First-principles data

Compound & Space group & Method & Volume [Å³/atom] \\
\hline
trigonal BaK2O2 & P-3m1 & DFT (LDA) & 20 \\